- an O vacancy with added 2 H near the interface of amorphous La2O3 on amorphous HfO2, 0.5 Å into the amorphous HfO2 from interface 1: HSE06 (remark: one site in one model; shallow levels aren't counted; the passivant doesn't stay bonded at the defect; includes a wider rearrangement of the stack; its depth differs with its charge) most stable defect charge state with the Fermi energy at the amorphous La₂O₃ valence-band edge 4 e, stable charge q with the Fermi energy at the amorphous La₂O₃ conduction-band edge -2 e
- an O vacancy with added H near the interface of amorphous La2O3 on amorphous SiO2, 1.8 Å into the amorphous La2O3 from interface 1: HSE06 (remark: one site in one model; shallow levels aren't counted; the passivant doesn't stay bonded at the defect; includes a wider rearrangement of the stack) most stable defect charge state with the Fermi energy at the amorphous La₂O₃ valence-band edge 3 e, stable charge q with the Fermi energy at the amorphous La₂O₃ conduction-band edge -1 e